Simulation summary

Crystal & Space group & Case & Functional & Result \\
\hline
WCrS2Se2 & P3m1 & -1% biaxial strain in the (0001) plane & PET-MAD-S 1.6+D3(BJ) (machine-learned potential) & energy relative to the unstrained cell 2.895 meV/atom; mean in-plane stress, positive in tension -2.530 GPa \\
zinc-blende ZnO & - & +1.6% uniaxial strain along [111] & rigid-ion Morse (force field) & energy relative to the unstrained cell 1.704 meV/atom; uniaxial stress, positive in tension 2.970 GPa \\
In2NP & Pmc2_1 & +1% uniaxial strain along [100] & SevenNet-l3i5+D3(BJ) (machine-learned potential) & energy relative to the unstrained cell 0.432 meV/atom; uniaxial stress, positive in tension 0.690 GPa \\
SrCaZrTiO6 & P4/n & -2.4% uniaxial strain along [110] & rigid-ion Morse (force field) & energy relative to the unstrained cell 5.573 meV/atom; uniaxial stress, positive in tension -6.024 GPa \\
ordered Sn0.0625Ge0.0625Si0.875 & P-42m & -0.8% biaxial strain in the (001) plane & PET-OMat-S (machine-learned potential) & energy relative to the unstrained cell 1.300 meV/atom; mean in-plane stress, positive in tension -1.224 GPa \\
Hf2NbTiO8 & P-42m & +0.75% biaxial strain in the (001) plane & SevenNet-0 (machine-learned potential) & energy relative to the unstrained cell 1.417 meV/atom; mean in-plane stress, positive in tension 2.767 GPa \\
LuTa3O9 & P21/m & -2.25% biaxial strain in the (100) plane & PBEsol & energy relative to the unstrained cell 12.69 meV/atom; mean in-plane stress, positive in tension -7.322 GPa \\
CoPt7Ni6 & C2/m & +1.5% uniaxial strain along [001], other dimensions held & EAM (force field) & energy relative to the unstrained cell 2.595 meV/atom; uniaxial stress, positive in tension 4.303 GPa \\
zinc-blende SiC & - & +1.5% biaxial strain in the (001) plane & Tersoff (force field) & energy relative to the unstrained cell 5.962 meV/atom; mean in-plane stress, positive in tension 6.055 GPa \\
HfNbSi2C4 & P3m1 & -0.75% uniaxial strain along [0001] & PET-MAD-S 1.6 (machine-learned potential) & energy relative to the unstrained cell 0.525 meV/atom; uniaxial stress, positive in tension -1.674 GPa \\
PtPdSe2S2 & - & freestanding sheet, +1.5% uniaxial strain along a shortest lattice vector & MACE-MPA-0 (machine-learned potential) & energy relative to the unstrained cell 2.287 meV/atom; uniaxial stress, positive in tension 0.895 N/m \\
YAuO2 & P6_3/mmc & -1.5% biaxial strain in the (0001) plane & PBE & energy relative to the unstrained cell 4.350 meV/atom; mean in-plane stress, positive in tension -2.618 GPa \\
GeSc2SeTe3 & Imm2 & -1.6% uniaxial strain along [010] & PBEsol & energy relative to the unstrained cell 3.385 meV/atom; uniaxial stress, positive in tension -2.421 GPa \\
Sn2Ge5Si5 & P1 & +1.5% shear strain between [010] and [001] & GFN1-xTB (tight binding) & energy relative to the unstrained cell 0.426 meV/atom; shear stress 0.375 GPa \\
BaPI & Cc & +1.6% biaxial strain in the (010) plane & PET-OMat-S (machine-learned potential) & energy relative to the unstrained cell 2.329 meV/atom; mean in-plane stress, positive in tension 0.642 GPa \\
Fe & Fm-3m & +4.5% biaxial strain in the (110) plane & MEAM (force field) & energy relative to the unstrained cell 24.26 meV/atom; mean in-plane stress, positive in tension 8.175 GPa \\